First-principles data

Q: What does r2SCAN+rVV10 give for tetragonal ZnSnAs2 (100) covered by tetragonal AlGaAs2 (001) [zincblende (100)], coincidence cell 4?
A: The closest approach of atoms across the junction is 2.42 angstrom.

Q: What does r2SCAN+rVV10 give for zircon-type TbVO4 (110) covered by trigonal HfTe2 (0001)?
A: The d_min (film–substrate) is 3.02 angstrom and the dipole-induced potential shift at the interface is -0.09 eV.

Q: What does r2SCAN+rVV10 give for P6/mmm SrPd5(10-10) on R-3m B6O(10-11)?
A: The d_min (film–substrate) is 2.18 angstrom and the dipole-induced potential shift at the interface is -0.44 eV.

Q: What does r2SCAN+rVV10 give for orthorhombic YF3 (101) covered by hexagonal NiSb (0001)?
A: The d_min (film–substrate) is 1.95 angstrom and the dipole-induced potential shift at the interface is 0.85 eV.

Q: What does r2SCAN+rVV10 give for Pnma PtSi(011) on P42/mnm GeO2(100)?
A: The d_min (film–substrate) is 1.66 angstrom and the dipole-induced potential shift at the interface is -1.15 eV.

Task: estimate the r2SCAN+rVV10 result for tetragonal SrWO4 (001) covered by D03 LaMg3 (100).
Answer: d_min (film–substrate) 2.33 angstrom and dipole-induced potential shift at the interface -0.41 eV

Task: estimate the r2SCAN+rVV10 result for hexagonal MoSe2 (0001) covered by hexagonal Pt2Si3 (0001).
Answer: d_min (film–substrate) 2.75 angstrom and dipole-induced potential shift at the interface 0.31 eV

Task: estimate the r2SCAN+rVV10 result for hexagonal InGaO3 (0001) covered by cubic YH2 (111).
Answer: d_min (film–substrate) 2.14 angstrom and dipole-induced potential shift at the interface -1.46 eV

Q: What does r2SCAN+rVV10 give for Fm-3m LuS(100) on P-4m2 AlInAs2(001) [zincblende (100)]?
A: The d_min (film–substrate) is 2.84 angstrom and the dipole-induced potential shift at the interface is -1.42 eV.

Task: estimate the r2SCAN+rVV10 result for InSe (0001) [P-6m2] covered by cubic LaMg2 (111).
Answer: d_min (film–substrate) 2.58 angstrom and dipole-induced potential shift at the interface -2.00 eV

Q: What does r2SCAN+rVV10 give for hexagonal LaBr3 (11-20) covered by rhombohedral NiS (02-21)?
A: The d_min (film–substrate) is 2.54 angstrom and the dipole-induced potential shift at the interface is 0.38 eV.

Q: What does r2SCAN+rVV10 give for monoclinic Ni3Sn4 (100) covered by trigonal Ta2C (0001)?
A: The d_min (film–substrate) is 2.41 angstrom.

Task: estimate the r2SCAN+rVV10 result for monoclinic As2Te3 (100) covered by cubic SrHg (100).
Answer: d_min (film–substrate) 3.00 angstrom

Task: estimate the r2SCAN+rVV10 result for Pm-3m ScAl3(111) on Cmc21 Al4CO4(110).
Answer: d_min (film–substrate) 1.80 angstrom and dipole-induced potential shift at the interface -0.03 eV

Task: estimate the r2SCAN+rVV10 result for P63/mmc Ti2AlN(0001) on P63mc CdS(10-10).
Answer: d_min (film–substrate) 2.42 angstrom and dipole-induced potential shift at the interface 0.11 eV

Task: estimate the r2SCAN+rVV10 result for hexagonal PbI2 (0001) [4H polytype] covered by orthorhombic NiGe (101).
Answer: d_min (film–substrate) 2.56 angstrom and dipole-induced potential shift at the interface 0.31 eV

Q: What does r2SCAN+rVV10 give for 2H-AgAlO2 (10-10) covered by trigonal Ta2C (01-11)?
A: The d_min (film–substrate) is 2.13 angstrom and the dipole-induced potential shift at the interface is 0.35 eV.

Q: What does r2SCAN+rVV10 give for 2H-AgAlO2 (10-10) covered by trigonal Ti2O (10-10)?
A: The d_min (film–substrate) is 1.88 angstrom and the dipole-induced potential shift at the interface is -0.22 eV.

Task: estimate the r2SCAN+rVV10 result for rhombohedral LaAlO3 (10-14) covered by rhombohedral LaCuO3 (11-20).
Answer: d_min (film–substrate) 1.89 angstrom and dipole-induced potential shift at the interface 0.43 eV

Q: What does r2SCAN+rVV10 give for Pm-3m HoRh(110) on Fm-3m KCl(100)?
A: The d_min (film–substrate) is 2.59 angstrom and the dipole-induced potential shift at the interface is 2.30 eV.

Task: estimate the r2SCAN+rVV10 result for cubic GeTe (100) covered by B2 ErMg (100).
Answer: d_min (film–substrate) 2.62 angstrom and dipole-induced potential shift at the interface -1.29 eV

Task: estimate the r2SCAN+rVV10 result for orthorhombic Sr2In2O5 (100) covered by hexagonal Be (0001).
Answer: d_min (film–substrate) 1.56 angstrom

Task: estimate the r2SCAN+rVV10 result for orthorhombic GeS (001) covered by cubic LaSn3 (100).
Answer: d_min (film–substrate) 2.77 angstrom and dipole-induced potential shift at the interface -0.85 eV

Q: What does r2SCAN+rVV10 give for orthorhombic Sr3GeO (010) covered by hexagonal Zn (0001)?
A: The d_min (film–substrate) is 1.98 angstrom and the dipole-induced potential shift at the interface is 1.70 eV.

Task: estimate the r2SCAN+rVV10 result for mullite-type Bi2Al4O9 (010) covered by cubic ZrRh3 (110).
Answer: d_min (film–substrate) 2.04 angstrom and dipole-induced potential shift at the interface 0.13 eV

Task: estimate the r2SCAN+rVV10 result for Fm-3m LuS(100) on Cmcm Al2TiO5(010).
Answer: d_min (film–substrate) 2.11 angstrom and dipole-induced potential shift at the interface -2.35 eV

Q: What does r2SCAN+rVV10 give for orthorhombic OsP2 (001) covered by α-W (110)?
A: The d_min (film–substrate) is 2.49 angstrom and the dipole-induced potential shift at the interface is -0.03 eV.

Task: estimate the r2SCAN+rVV10 result for orthorhombic BaTiO3 (010) covered by hexagonal PtSn (10-10).
Answer: d_min (film–substrate) 2.11 angstrom and dipole-induced potential shift at the interface 0.90 eV

Task: estimate the r2SCAN+rVV10 result for monoclinic Li3TaO4 (001) covered by bcc Mo (110).
Answer: d_min (film–substrate) 2.21 angstrom and dipole-induced potential shift at the interface 1.44 eV

Task: estimate the r2SCAN+rVV10 result for tetragonal AlInP2 (001) [zincblende (100)] covered by tetragonal ZnGeAs2 (100), coincidence cell 3.
Answer: closest approach of atoms across the junction 2.33 angstrom

Task: estimate the r2SCAN+rVV10 result for cubic BP (110) covered by Td-WTe2 (001).
Answer: d_min (film–substrate) 3.53 angstrom and dipole-induced potential shift at the interface -0.60 eV

Task: estimate the r2SCAN+rVV10 result for Pm-3m TiIr3(110) on F-43m SiGe(110).
Answer: d_min (film–substrate) 2.31 angstrom and dipole-induced potential shift at the interface -0.23 eV